Simulation summary

| Formula | Space group | System | Method | Remark | Result |
|---|---|---|---|---|---|
| In2MgGeN4 | I-42m, no. 121 | Cu_Mg, substitution level 1/5 | r²SCAN | - | net spin magnetic moment per cell 1 μB; largest atomic spin magnetic moment 0.530 μB |
| zinc-blende MgSe | F-43m | Rh substituting for Mg, 1 in 27 | PBEsol | - | net spin magnetic moment per cell 3 μB; largest atomic spin magnetic moment 1.512 μB |
| lithia | Pnma, no. 62 | P_O, substitution level 1/16 | r²SCAN | - | net spin magnetic moment per cell 1 μB; largest atomic spin magnetic moment 0.401 μB |
| CsHPtF6 | C2, no. 5 | V_F^× (site 3 of 3), supercell size: 36 atoms | PBEsol | - | net spin magnetic moment per cell 1 μB; largest atomic spin magnetic moment 0.501 μB |
| Ni5Cu7 intermetallic | P3m1, no. 156 | Pd_Cu (site 1 of 7), with 14.3% palladium | LDA | doubtful | net spin magnetic moment per cell 2.417 μB |
| ordered BiSbS1.5Te1.5 | - | Bi_Te^× (next to 2 Bi and 1 Sb) in a sheet, supercell size: 20 atoms | TASK | doubtful: the moment doesn't fit the electron count, so bands are partly filled on this k-mesh | net spin magnetic moment per cell 0.556 μB; largest atomic spin magnetic moment 0.065 μB |
| AlIn6P5Sb2 | R3m, no. 160 | V_In^× (site 1 of 6), supercell size: 42 atoms | r²SCAN | doubtful | net spin magnetic moment per cell 0.936 μB |
| Ga2S2Se | I41md | Hg substituting for Ga, 1 in 12 | WC | doubtful: the moment doesn't fit the electron count, so bands are partly filled on this k-mesh | net spin magnetic moment per cell 0.775 μB; largest atomic spin magnetic moment 0.131 μB |
| Li2ClBr | P-4m2 | neutral Cl vacancy, 32-atom cell | WC | - | net spin magnetic moment per cell 1 μB; largest atomic spin magnetic moment 0.022 μB |
| ordered K1.5Na0.5FeO4 | P-3m1, no. 164 | Os_Fe, substitution level 1/4 | MVS | doubtful: the moment doesn't fit the electron count, so bands are partly filled on this k-mesh | net spin magnetic moment per cell 4.24 μB; largest atomic spin magnetic moment 1.625 μB |
| potassium lithium aluminum hydride (K2LiAlH6) | Fm-3m, no. 225 | V_H^×, supercell size: 40 atoms | rSCAN | - | net spin magnetic moment per cell 1 μB; largest atomic spin magnetic moment 0.085 μB |
| Al4NP3 | R3m | Si substituting for P (site 3 of 3), 1 in 12 | PBEsol | doubtful: the moment doesn't fit the electron count, so bands are partly filled on this k-mesh | net spin magnetic moment per cell 0.630 μB; largest atomic spin magnetic moment 0.158 μB |
| ordered InSe0.75S0.25 | P6_3mc, no. 186 | As_S, substitution level 1/6 | DD-r²SCANH | doubtful | net spin magnetic moment per cell 0.997 μB |
| Cu7IrAl8O16 | C2/m | close pair | Hartree-Fock | - | net spin magnetic moment per cell 2 μB |
| Li2B2S5 | Cmcm, no. 63 | Bi_S (site 1 of 3), substitution level 1/30 | r²SCAN+D4 | - | net spin magnetic moment per cell 1 μB; largest atomic spin magnetic moment 0.172 μB |
| Cd3Mg3S5Se | Pm, no. 6 | V_Mg^× (site 1 of 3), supercell size: 24 atoms | r²SCAN | doubtful: the moment doesn't fit the electron count, so bands are partly filled on this k-mesh | net spin magnetic moment per cell 1.562 μB; largest atomic spin magnetic moment 0.408 μB |
| ordered AlP0.5As0.5 | Pca2_1, no. 29 | S_As, substitution level 1/8 | LDA | - | net spin magnetic moment per cell 0.926 μB; largest atomic spin magnetic moment 0.283 μB |
| Sr2SnF8 | C2/m | Nb substituting for Sn, 1 in 4 | r²SCAN+rVV10 | - | net spin magnetic moment per cell 1 μB; largest atomic spin magnetic moment 0.552 μB |
| ordered Mg0.5Hg0.5O | R-3m, no. 166 | Cu_Mg, substitution level 1/13 | PBEsol+SOC | - | net spin magnetic moment per cell 0.997 μB; largest atomic spin magnetic moment 0.603 μB; largest magnitude of the atomic orbital moment μ_L 0.071 μB |
| Zn3Se2Te | P3m1, no. 156 | Bi_Se (site 1 of 4), substitution level 1/16 | r²SCAN+D4 | doubtful: the moment doesn't fit the electron count, so bands are partly filled on this k-mesh | net spin magnetic moment per cell 0.797 μB; largest atomic spin magnetic moment 0.211 μB |
| lithium peroxide | P4_2/mnm, no. 136 | H_i^×, supercell size: 32 atoms | r²SCAN | doubtful | net spin magnetic moment per cell 0.153 μB; largest atomic spin magnetic moment 0.162 μB |
| potassium germanium trichloride | P2_1/m, no. 11 | Ga_Ge, substitution level 1/6 | r²SCAN+D3(BJ) | - | net spin magnetic moment per cell 1 μB; largest atomic spin magnetic moment 0.275 μB |
| indium yttrium aluminum nitride (InYAl2N4) | P3m1, no. 156 | Ti_Al (site 1 of 2), at a (0001) biaxial strain of +3% (ordered structure's axes), site fraction 1/8 | RS-DDH | doubtful | net spin magnetic moment per cell 0.500 μB; largest atomic spin magnetic moment 0.350 μB |
| indium vanadate-V | - | Hf_In, substitution level 1/4 | r²SCAN | - | net spin magnetic moment per cell 1 μB; largest atomic spin magnetic moment 0.686 μB |